{"formula": "(001)-oriented polar orthorhombic Hf₀.₅Zr₀.₅O₂ (space group Pca2_1) between short-circuited (110)-oriented molybdenum electrodes", "case": "8 cation planes thick, ordered alloy, bcc Mo strained to fit the film, abrupt single-domain model, polarization counted from cubic fluorite, with 1/2 O removed and 1/2 F added for each outermost cation at its top interface, polarized toward the top interface", "xc": "r²SCAN+rVV10", "remark": "the same calculation in HSE06 missed its lab check", "electron Schottky barrier height with polarization pointing away from the interface [eV]": 1.66, "n-type SBH (polarization into the interface) [eV]": 1.52, "hole SBH at the interface on the tail side of the polarization vector [eV]": 2.95, "Φ_p (P pointing toward the interface) [eV]": 3.08}
{"formula": "zero-bias junction of w-AlN(0001) with O-terminated RuO₂(100) on both sides", "case": "8-cation-layer single-domain film, rutile-type RuO₂ coherently strained to it", "xc": "spin-polarized r²SCAN+rVV10 on geometries relaxed without spin", "remark": "the same calculation in HSE06 missed its lab check; an electrode reconstructed; an interface reacted", "electron Schottky barrier height with polarization pointing away from the interface [eV]": 3.73, "n-type SBH (polarization into the interface) [eV]": 2.23, "hole SBH at the interface on the tail side of the polarization vector [eV]": 1.16, "Φ_p (P pointing toward the interface) [eV]": 2.66}
{"formula": "short-circuited TiN(111)/Hf₀.₅Zr₀.₅O₂(001)/TiN(111) capacitor with a polar Pca2_1 film and Ti-terminated electrodes", "case": "8 cation planes thick, ordered alloy, rock-salt TiN strained to fit the film, abrupt single-domain model, polarization counted from cubic fluorite, with Ti in place of all the outermost cations at its top interface, polarized away from the top interface", "xc": "TASK on r²SCAN+rVV10 geometries", "remark": "the same calculation in HSE06 missed its lab check; the film became distorted at an interface", "electron Schottky barrier height with polarization pointing away from the interface [eV]": 1.54, "n-type SBH (polarization into the interface) [eV]": 0.62, "hole SBH at the interface on the tail side of the polarization vector [eV]": 3.76, "Φ_p (P pointing toward the interface) [eV]": 4.68}
{"formula": "slab of hexagonal wurtzite Al₀.₆₇Sc₀.₃₃N(0001) in contact on both sides with the (0001) surface of short-circuited titanium electrodes", "case": "single-domain film of 8 cation layers, zigzag-chain ordering of the minority cation, hcp Ti coherently strained to the film", "xc": "TASK on r²SCAN+rVV10 geometries", "remark": "the same calculation in HSE06 missed its lab check; an electrode reconstructed; an interface reacted", "electron Schottky barrier height with polarization pointing away from the interface [eV]": 1.16, "n-type SBH (polarization into the interface) [eV]": 1.46, "hole SBH at the interface on the tail side of the polarization vector [eV]": 2.72, "Φ_p (P pointing toward the interface) [eV]": 2.43}
{"formula": "shorted LaNiO₃(001)/BaTiO₃(001)/LaNiO₃(001) MFM stack (tetragonal P4mm ferroelectric, LaO electrode termination)", "case": "thickness 17 cation planes, terminated by TiO₂, LaNiO₃ in the cubic perovskite structure strained to match the ferroelectric, abrupt junctions, single-domain state", "xc": "RPBE on r²SCAN+rVV10 geometries", "remark": "the same calculation in HSE06 missed its lab check; carriers spilled into the film in r2SCAN+rVV10, so barriers and fields reflect a pinned band edge, not the interface", "electron Schottky barrier height with polarization pointing away from the interface [eV]": 0.46, "n-type SBH (polarization into the interface) [eV]": -0.36, "hole SBH at the interface on the tail side of the polarization vector [eV]": 1.42, "Φ_p (P pointing toward the interface) [eV]": 2.24}
{"formula": "FE PbTiO₃ (tetragonal, P4mm, (001) orientation) between the Ni-terminated faces of two NiAl(001) electrodes shorted together", "case": "t_FE = 17 cation layers, PbO-terminated, NiAl (CsCl type) strained to the FE lattice, sharp interfaces, single domain", "xc": "RPBE on r²SCAN+rVV10 geometries", "remark": "the same calculation in HSE06 missed its lab check", "electron Schottky barrier height with polarization pointing away from the interface [eV]": 0.97, "n-type SBH (polarization into the interface) [eV]": 0.32, "hole SBH at the interface on the tail side of the polarization vector [eV]": 0.79, "Φ_p (P pointing toward the interface) [eV]": 1.44}
{"formula": "zero-bias junction of w-Al₀.₆₇Sc₀.₃₃N(0001) with Ti-terminated TiN(111) on both sides", "case": "monodomain ordered-alloy ferroelectric (zigzag minority-cation chains) 6 cation layers thick, B1 TiN constrained to its in-plane lattice, abrupt interfaces", "xc": "HSE06 band edges on the r²SCAN+rVV10 line-up", "remark": "this method missed its lab check; the electrode is strained by up to 5.6%; the film is so thin that its interfaces distort its middle", "electron Schottky barrier height with polarization pointing away from the interface [eV]": 0.74, "n-type SBH (polarization into the interface) [eV]": 2.12, "hole SBH at the interface on the tail side of the polarization vector [eV]": 3.42, "Φ_p (P pointing toward the interface) [eV]": 2.04}
{"formula": "a shorted capacitor of wurtzite AlN (0001) between NbN(110) electrodes", "case": "8 cation planes thick, rock-salt NbN strained to fit the film, abrupt single-domain model", "xc": "LDA on r²SCAN+rVV10 geometries", "remark": "the same calculation in HSE06 missed its lab check", "electron Schottky barrier height with polarization pointing away from the interface [eV]": 2.63, "n-type SBH (polarization into the interface) [eV]": 1.97, "hole SBH at the interface on the tail side of the polarization vector [eV]": 1.67, "Φ_p (P pointing toward the interface) [eV]": 2.33}
{"formula": "a shorted capacitor of wurtzite Al0.67Sc0.33N (0001) between Pt(111) electrodes", "case": "8 cation planes thick, ordered alloy with zigzag chains of the rarer cation, at +2% biaxial strain, fcc Pt strained to fit the film, abrupt single-domain model", "xc": "HSE06 band edges on the r²SCAN+rVV10 line-up", "remark": "this method missed its lab check", "electron Schottky barrier height with polarization pointing away from the interface [eV]": 1.93, "n-type SBH (polarization into the interface) [eV]": 2.03, "hole SBH at the interface on the tail side of the polarization vector [eV]": 1.72, "Φ_p (P pointing toward the interface) [eV]": 1.61}
{"formula": "short-circuited MoN(0001)/HfO₂(111)/MoN(0001) capacitor with a polar Pca2_1 film and N-terminated electrodes", "case": "6 cation layers thick, NiAs-type MoN strained to match the film, abrupt interfaces, single domain, polarization referenced to cubic fluorite", "xc": "HSE06 band edges on the r²SCAN+rVV10 line-up", "remark": "this method missed its lab check; the electrode is strained by up to 5.9%; an electrode reconstructed", "electron Schottky barrier height with polarization pointing away from the interface [eV]": 3.85, "n-type SBH (polarization into the interface) [eV]": 3.60, "hole SBH at the interface on the tail side of the polarization vector [eV]": 2.24, "Φ_p (P pointing toward the interface) [eV]": 2.48}
{"formula": "a shorted capacitor of polar (Pca21) HfO2 (111) between Rh(111) electrodes", "case": "6 cation planes thick, fcc Rh strained to fit the film, abrupt single-domain model, polarization counted from cubic fluorite", "xc": "PBEsol with a finer k-mesh on r²SCAN+rVV10 geometries", "remark": "the same calculation in HSE06 missed its lab check", "electron Schottky barrier height with polarization pointing away from the interface [eV]": 2.07, "n-type SBH (polarization into the interface) [eV]": 2.16, "hole SBH at the interface on the tail side of the polarization vector [eV]": 2.30, "Φ_p (P pointing toward the interface) [eV]": 2.21}
{"formula": "a shorted capacitor of polar (Pca21) HfO2 (001) between VO2-ended SrVO3(001) electrodes", "case": "8 cation planes thick, cubic perovskite SrVO3 strained to fit the film, abrupt single-domain model, polarization counted from cubic fluorite", "xc": "r²SCAN+rVV10", "remark": "the same calculation in HSE06 missed its lab check; the electrode is strained by up to 7.2%; an electrode reconstructed; sensitive to spin", "electron Schottky barrier height with polarization pointing away from the interface [eV]": 2.49, "n-type SBH (polarization into the interface) [eV]": 3.10, "hole SBH at the interface on the tail side of the polarization vector [eV]": 2.51, "Φ_p (P pointing toward the interface) [eV]": 1.91}